crystal & case & method & remark & Co–C distance in the transition state, breaking bond [Å] & absolute value of the transition-state imaginary frequency, frozen slab [cm^-1] & net adsorbate charge at the transition state from Bader analysis [e] & ZPE(TS) − ZPE(reactant state) [eV] \\
\hline
elementary step Co(CH$_{2}$CHCH$_{2}$)(CO)$_{3}$* → Co(CH$_{2}$CHCH$_{2}$)(CO)$_{2}$* + CO* over the Si termination of CoSi$_{2}$(111) in the presence of preadsorbed hydrogen (8.1 atoms/nm²) & simulation cell of 1.49 nm² in the surface plane & rev-vdW-DF2 & the layer has a lower arrangement that the search missed & 2.98 & 62 & -1.52 & -0.03 \\